DFT results

According to r²SCAN, ZnGa2GeN4 (I-42m) has a net magnetic moment μ of 0.00 μB per atom.
At the r2SCAN+rVV10 level, tetragonal In10Rb3 (I4/mmm, no. 139) shows a formation energy of -0.12 eV/atom.
According to DD-r2SCANH with spin-orbit coupling, wurtzite-derived CdGeN2 has a computed energy gap of 2.56 eV.
At the r2SCAN+rVV10 level, cubic RhAsSe (P213, no. 198) shows a min ω_opt(Γ) of 130 cm⁻¹ and a wavenumber of the highest vibrational mode at the Brillouin zone center with TO–LO splitting of 295 cm⁻¹.
According to r²SCAN, monoclinic NbTaAg2O6 (P21, no. 4) has an average volume per atom of 12.2 Å^3/atom.
At the a learned potential, harmonic, on a structure that the potential relaxed and DFT didn't level, trigonal LaLiS2 (P3m1, no. 156) shows a lowest zone-center optical phonon frequency (MLIP, imaginary shown as negative) of 141 cm⁻¹, a maximum phonon frequency at Γ from a machine-learned interatomic potential (no NAC) of 408 cm⁻¹, a lowest cell-doubling zone-boundary phonon frequency (MLIP, imaginary modes shown as negative) of 19 cm⁻¹, a largest imaginary phonon frequency from a machine-learning potential (given as negative, 0 if none) of 0 cm⁻¹, a maximum phonon frequency (machine-learning potential) of 480 cm⁻¹ and a ⟨ωph⟩ (ML potential) of 198 cm⁻¹.
At the r2SCAN+D4 level, Li2Bi2SiTe5 (P1) shows a density of 6.22 g/cc and an energy above the convex hull of competing phases of 121 meV per atom.
According to r2SCAN+rVV10, rhombohedral Pb2CO6Se (R3m, no. 160) has an average volume per atom of 14.3 Å^3/atom.
According to r2SCAN+rVV10, averaged at 300 K, orthorhombic Ga5Cd2As5I4 (Imm2, no. 44) has a ⟨mh*⟩ of 0.88 m_0.
According to r²SCAN, rhombohedral La2N (R-3m, no. 166) has a formation energy of -1.01 eV/atom.
According to Boltzmann transport at a constant relaxation time (r2SCAN's bands fitted to HSE06's, with spin-orbit coupling), Rb2Pd3S4 (Fmmm) (temperature: 600, bands: hse06, doping: 21) has a CRTA Seebeck coefficient α at an n-type doping level of 10²¹ cm⁻³ and 600 K of -124 μV K⁻¹, a m*_cond (n-type, n = 10²¹ cm⁻³, T = 600 K) of 1.24 m_0, an electron complexity factor at 600 K and n = 10²¹ cm⁻³ of 2.6, a doping-optimized n-type power factor at 600 K for a 10 fs scattering time of 38.8 μW/(cm K²), a doping-optimised n-type power factor along the most favourable axis at 600 K for a 10 fs scattering time of 42.6 μW/(cm K²) and a thermoelectric power factor (PF) anisotropy ratio, best/worst axis, with electron doping optimized for the best axis (T = 600 K) of 1.2.
At the r²SCAN level, tetragonal CuZrHf (I4mm, no. 107) shows a formation energy of -0.14 eV/atom.
According to r2SCAN+rVV10, α-NaTiO5P has a formation energy of -2.85 eV/atom.
According to a learned potential, on a structure that the potential relaxed and DFT didn't, tetragonal RhNb9 (P4/m, no. 83) has a volume after relaxation with a machine-learning interatomic potential instead of DFT of 17.31 Å^3/atom, an E_f (MLIP energy and geometry, not DFT-relaxed) of -0.125 eV/atom and a ΔE_MLIP vs. competing phases (MLIP-relaxed, not DFT-relaxed) of 5 meV per atom.
According to r²SCAN, rhombohedral Pb2InTl (R-3m, no. 166) has a formation energy of -0.01 eV/atom.
At the a hydrogen-like model (on r2SCAN+rVV10's band mass) level, a P vacancy defect in trigonal Mg2CaP2 (P-3m1, no. 164) shows a donor energy level below the bottom of the conduction band of 0.03 eV.
According to r2SCAN+rVV10, rhombohedral Pb2SbI (R-3m, no. 166) has a formation energy of -0.33 eV/atom.
According to r²SCAN, TiGeO4 (Cmmm) (temperature: 300, grain: 20) has a highest principal lattice thermal conductivity (LTC) at 300 K from an r2SCAN phonon BTE calculation of 29.31 W/mK, an isotopically pure average lattice thermal conductivity at 300 K (r2SCAN, BTE) of 19.75 W/mK, a four-phonon (4ph) share of scattering among the phonons responsible for heat transport at 300 K from the Peierls–Boltzmann equation in r2SCAN of 7 % and a Λ50 at 300 K (phonon BTE, r2SCAN) of 23.2 nm.
According to r2SCAN+rVV10, PdSCl2 (P-1) has an average volume per atom of 22.2 Å^3/atom.
According to r²SCAN, cubic ReV2Ti (Fm-3m, no. 225) has a density of 9.76 g/cc, an energy above the convex hull of competing phases of 43 meV per atom, an atomisation energy per atom of 5.64 eV/atom and a N(EF) of 1.05 per eV per atom.
At the HSE06 level, tetragonal TiThO4 (I41/a, no. 88) shows a computed minimum direct energy gap of 5.56 eV.
At the HSE06 level, monoclinic TaLiOCl4 (C2/m, no. 12) shows a computed energy gap of 3.84 eV.
At the r²SCAN level, KB2C4 (Amm2) shows a net magnetic moment μ of 0.00 μB per atom.
At the r2SCAN+rVV10 level, monoclinic K2SiTe3 (P21/m, no. 11) shows a density of 3.78 g/cc, an energy above the convex hull of competing phases of 119 meV per atom, an atomisation energy per atom of 3.03 eV/atom and a N(EF) of 0.14 per eV per atom.